Calculated properties

- a-Si₃N₄ surface bearing 4.3 NH₂ groups and 4.3 NH groups per nm², reaction N-H* + Hf(MeCp)2Me2 → N-Hf(MeCp)2Me* + CH4 (Hf(MeCp)2Me2 = dimethylbis(methylcyclopentadienyl)hafnium) at a full inhibitor layer of acetic acid (bound by AcOH + NH2* → C2H3O2* + NH3; 4.3 per nm²), supercell area 1.16 nm², p_gas = 10 Pa: transition-state theory on r2SCAN+rVV10 (remark: not checked against measurements; a spectator ligand has slipped on or left its metal; its edge-sharing tetrahedra may be unusually reactive; one patch of a glass that a learned potential made; the slab has a lower form; with estimated vibrations) log10 of the net rate per site in s⁻¹ at 150 °C, for this reaction in the absence of competing ones -23.1, log10 of the net rate per site in s⁻¹ at 250 °C, for this reaction in the absence of competing ones -19.3, log10 of the net rate per site in s⁻¹ at 350 °C, for this reaction in the absence of competing ones -16.7
- hydroxylated α-cristobalite SiO₂(101) (single silanols, 4.9 OH/nm²), Cl atom (in CH3Cl2HfO; bonded to Hf; Cl-Hf 2.39 Å) of the adsorbed product of the step O-HfCl3* + MeOH → O-HfCl2(OMe)* + HCl (earlier: HfCl4 binds at O-H and loses Cl as HCl), adsorbed at a surface density of 0.61 × 10¹⁴ per cm²: PBEsol ΔSCF on r2SCAN+rVV10 geometries (remark: not checked against measurements; the product may have lower forms) Cl 2p3/2 core-level shift (CLS) from the line of Cl bound to Hf in gas-phase HfCl₄ -1.33 eV
- homogeneous gas reaction in which GeCl₄ and AlI₃ swap ligands to yield GeCl₃I and AlClI₂: ωB97M-V//ωB97X-D3(BJ) (remark: not checked against measurements) H(TS) − H(separated reactants) at 298 K on the singlet (S = 0) surface 35.8 kJ mol⁻¹
- boron nitride in F-43m, Sn_B at the (111) CTB, twinned by rotation, not reflection, net charge +1: HSE06 on r2SCAN geometries (remark: not checked against measurements) dopant segregation energy at the site closest to the fault plane, taken from the side of the polar fault with the lower dopant energy, negative values meaning segregation is favored -0.183 eV, dopant segregation energy at the most favorable site near the fault, taken from the side of the polar fault with the lower dopant energy, negative values meaning segregation is favored -0.282 eV
- Mo(CO)₅(a) → Mo(CO)₄(a) + CO(a) on the molybdenum (110) surface: harmonic transition-state theory on r2SCAN+rVV10//rev-vdW-DF2 (remark: the same calculation in rev-vdW-DF2 missed its lab check on barriers; the barrier may be too low, as DFT didn't follow the whole path) lg(k_fwd/s⁻¹) at 200 °C 10.3, lg(k_fwd/s⁻¹) at 300 °C 10.7, lg(k_fwd/s⁻¹) at 400 °C 11.0, common logarithm of the rate constant of the back reaction in s⁻¹ per site, at 300 °C and unit coverages 5.2
- gallium arsenide, oxygen interstitial defect, charge 0, atom: As with 1 O at 1.76 Å and 3 Ga at 2.43 to 2.45 Å, 1.8 Å from the defect: PBEsol ΔSCF on r2SCAN geometries (remark: such values missed their lab check; one k-point can split like atoms by about 0.3 eV; r2SCAN's shift here is within 25% of that measured for like bonds) As 3d core-electron binding energy shift (ΔCEBE) relative to the pristine lattice 0.52 eV
- adsorbate-free Si(100) with buckled Si-Si dimers in a p(2×2) arrangement, I atom (bonded to Si of the surface) of reacted HI (split into I (on Si) and H (on Si)), adsorbed at a surface density of 0.85 × 10¹⁴ per cm²: PBEsol ΔSCF on r2SCAN+rVV10 geometries (remark: not checked against measurements; other products may be lower) I 3d5/2 core-level shift (CLS) from the line of I bound to H in gas-phase HI -3.03 eV
- BCl3 adsorbed on bare C54-TiSi2(001), coverage 0.64 per nm², intact: optB88-vdW (remark: the thin slab distorts; the surface is metastable, as it has a lower form) d_min(Cl_ads-Ti_surf) 2.64 Å
- bixbyite indium oxide, ruthenium substitutional on indium, lowest formation energy configuration for each q: r²SCAN (remark: the supercell may bias an open shell's anisotropy; not checked against measurements) lowest principal elastic dipole moment at charge +1 and EF = Ev (positive sign: defect expands the lattice) -6.9 eV, elastic dipole tensor, middle principal component, q = +1, EF at VBM, positive if the defect expands the lattice -5.5 eV, maximum eigenvalue of the elastic dipole tensor Pij for q = +1 and EF = E_VBM (positive = expansive) -5.2 eV
- the reaction Mo((CH3)3CN)(N(CH3)2)2* → Mo((CH3)3CN)(N(CH3)2)* + N(CH3)2* on Si-terminated tetragonal MoSi2(112): harmonic transition-state theory on RPBE//rev-vdW-DF2 (remark: the barrier may be too low, as DFT didn't follow the whole path) lg(k_fwd/s⁻¹) at 200 °C 12.4, lg(k_fwd/s⁻¹) at 300 °C 12.6, lg(k_fwd/s⁻¹) at 400 °C 12.7, common logarithm of the rate constant of the back reaction in s⁻¹ per site, at 300 °C and unit coverages 3.0
- Cu (111), bare, reaction [CH3S]* + Hf(NMe2)4 → NMe2* + [CH3S]Hf(NMe2)3 (Hf(NMe2)4 = tetrakis(dimethylamido)hafnium) at a full inhibitor layer of methanethiol (bound by MeSH → CH3S* + ½ H2; 6.1 per nm²), supercell area 1.48 nm², p_gas = 10 Pa: transition-state theory on optB88-vdW//r2SCAN+rVV10 (remark: not checked against measurements; a lower path may exist; an unconfirmed saddle; with estimated vibrations) lg(k/s⁻¹) for the reaction starting from the adsorbed state, 250 °C -13.4
- aluminum nitride in P6₃mc, growth-type intrinsic stacking fault (I1) on (0001), ε∥ = +2% (biaxial, in-plane, tension positive), repeat distance 52 Å: HSE06 on r2SCAN geometries (remark: not checked against measurements) computed band gap reduction 0.085 eV, valence band maximum relative to that of the perfect crystal 0.023 eV, E_CBM − E_CBM(perfect crystal) -0.063 eV, computed band gap of the perfect crystal 5.167 eV
- an extra Al atom in amorphous Ru80P20, relaxed from the largest voids, mean over sites: PBEsol on r2SCAN geometries (remark: not checked against measurements; a learned potential made the glass; other atoms move most in some hops) E_sol at the saddle point of the easiest hop, referenced to bulk Al 0.71 eV
- diamond (carbon), titanium at a substitutional site: HSE06 (remark: a charge may not be stable; this method missed its lab check) highest stable charge state 1 e
- gaseous Sn(SiH3)4: PBE0-D3(BJ) r(Sn-Si) between the central atom and the ligand 2.565 Å, IAO atomic charge at the Sn centre 0.08 e, atoms-in-molecules (AIM) charge of the central Sn atom 0.15 e
- freestanding (-111)-oriented monoclinic Hf₀.₅Zr₀.₅O₂ (P21/c) thin film with a thickness of 6 cation layers, Hf and Zr in alternate planes, bare, doped with 2 Gd for Hf and 1 O vacancy per 44 Å² cell, dopants in the second cation layer: r2SCAN+rVV10 (remark: not checked against measurements; includes a move of the O vacancy to the surface) ⟨ECoN⟩ of Gd 7.15, average bond length d_avg at the Gd site 2.314 Å, average net Bader charge per Gd atom 2.12 e, Gd–Gd nearest-neighbour separation 3.66 Å, minimum Gd–oxygen vacancy separation 4.54 Å, mean change in the vectors of bonds distant from the dopant sites 0.08 Å
- Cl elimination from cyclo[CH(SiCl)CHCHCHCH]* to give cyclo[CH(Si)CHCHCHCH]* + Cl* on the Si-terminated (011) face of RhSi in the MnP structure (b < a < c): RPBE//rev-vdW-DF2 forward barrier Ea,fwd, referenced to the adsorbed reactant 0.00 eV
- TiBr⁻ formation by electron attachment to gas-phase TiBr₂ with loss of a neutral bromine atom: PBE0-D3(BJ)//ωB97X-D3(BJ) (remark: not checked against measurements) thermodynamic threshold energy at 0 K 3.28 eV
- C at the coincidence interface of Ru(0001) with Ti-terminated TiN(111), one solute atom per 1.01 nm², matched at 16:13 surface cells, rotated by 13.9°, TiN strained by 0.3% and 0.3%: r²SCAN (remark: not checked against measurements; an idealized interface, with no sites tried inside the TiN; the conductor would break within itself first) ΔEFS of an interstitial solute, bulk Ru site to TiN fracture surface (negative if bound) -1.70 eV
- rupture of the Si–O bond of Si(OH)₃-OB(OH)₂ (a molecular model of borosilicate glass) by the HF₂⁻ anion in water, 3 added explicit waters, c(etchant) = 1 mol/L, along the associative path: LC-ωPBE-D3(BJ)/SMD//B3LYP-D4 (remark: this method missed its lab check) ΔGPC relative to isolated reactants (T = 25 °C) -4.1 kJ mol⁻¹
- gaseous GaEt2, name: diethylgallium: ωB97M-V//ωB97X-D3(BJ) root-mean-square (RMS) radius of the orbital occupied by the extra electron in the geometry-optimized anion 2.2 Å
- clean Si(001) 2×1, neutral Al atom on Si's site, surface supercell of 2.36 nm²: RPBE//r2SCAN+rVV10 (remark: r2SCAN+rVV10 missed its lab check; may include the trapping of the dopant's carrier) ΔE_seg (L9 → L1, surface layer), <0 favourable -1.07 eV, layer-9-to-layer-2 segregation energy, negative values favour segregation -0.61 eV, E(layer 3, between dimer rows) − E(layer 9) -0.39 eV, segregation energy from the ninth to the fourth atomic layer (between the dimer rows), negative if favourable -0.21 eV, segregation energy from the ninth to the sixth atomic layer, negative if favourable -0.01 eV
- an isolated pair of neutral Nb and Re atoms, lowest electronic state found: scalar-relativistic r2SCAN highest occupied molecular orbital (HOMO) energy at r = 0.8 Å -3.07 eV, highest occupied molecular orbital (HOMO) energy at r = 0.9 Å -3.35 eV, highest occupied molecular orbital (HOMO) energy at r = 1 Å -3.44 eV, highest occupied molecular orbital (HOMO) energy at r = 1.1 Å -3.46 eV, highest occupied molecular orbital (HOMO) energy at r = 1.2 Å -3.49 eV, highest occupied molecular orbital (HOMO) energy at r = 1.3 Å -3.56 eV
- bare (010) surface of α-MoO₃, ligand transfer O* + BBr3 → O-BBr2* + Br*, which hands Br to a top Mo atom (originally bonded to 6 O), cell area 1.29 nm²: r2SCAN+rVV10 (remark: the saddle covers only a later part of the step; the slab may be too thin) zero-point contribution to the energy of the transition state above the separated reactants 0.01 eV